DFT results

Crystal  Case  Theory  Remark  Result
thermal ALD of CoSi$_{2}$ on its own Si-terminated (111) facet with Co(iPr2DAD)2 in the first half-cycle and Si$_{2}$H$_{6}$ in the second  doses: 10 Pa for 2 s then 100 Pa for 10 s, with 5 s purges, iPr-dad: 1,4-diisopropyl-1,4-diazabutadiene  a mean-field microkinetic model on optB88-vdW//rev-vdW-DF2 (worse than guessing on published processes)  this model missed its lab check; growth from the precursor alone may be false; the model has no sink for the precursor's carbon, so any that stays limits growth; no growth of CoSi2, with solid Si3N4 favoured; that may be false, as this functional puts deposition too far uphill; not yet steady  net per-cycle Co growth at 400 °C 0.0058 atoms/nm²; net per-cycle Si growth at 400 °C 0.012 atoms/nm²
thermal ALD of CoSi on the cobalt/silicon-terminated (100) face of CoSi with (TMEDA)CoCl$_{2}$ in the first half-cycle and SiH$_{3}$N(CH$_{3}$)$_{2}$ in the second  doses: 10 Pa for 2 s then 100 Pa for 10 s, with 5 s purges, tmeda: tetramethylethylenediamine  a mean-field microkinetic model on rev-vdW-DF2 (worse than guessing on published processes)  this model missed its lab check; growth from the precursor alone may be false; the precursor already loosens a ligand as it lands; the model has no sink for the precursor's carbon, so any that stays limits growth; some by-products' volatility is assumed; self-limited growth, off the film's composition, with solid C favoured; the amount may depend on the film's assumed reach  net per-cycle Co growth at 300 °C 14 atoms/nm²; net per-cycle Si growth at 300 °C 28 atoms/nm²